{"formula": "(101) face of alpha-cristobalite SiO2 carrying 4.9 hydroxyls per square nanometre as single silanols", "case": "surface O atom (bonded to Si, and to Al of the adsorbate; 0.3 Å below the adsorbate-free surface's top heavy atom) beside the adsorbed product of the step O-AlMe(OiPr)* + O3 → O-AlMe(OCMe2-OOOH)* (earlier: AlMe2(OiPr) monomer binds at O-H and loses Me as CH4), at a coverage of 0.61/nm²", "xc": "r2SCAN ΔSCF on r2SCAN+rVV10 geometries", "remark": "its lab check passed, but had no case like this; the product may have lower forms", "binding energy Eb of the oxygen 1s level with respect to the vacuum level of the surface without adsorbates (calibrated to one measured line) [eV]": 536.73, "EB(O 1s) − EB(substrate O 1s) [eV]": -1.24, "initial-state component of the O 1s binding energy shift with respect to the substrate line [eV]": -1.13, "final-state contribution to the O 1s core-level shift relative to the substrate peak [eV]": -0.11}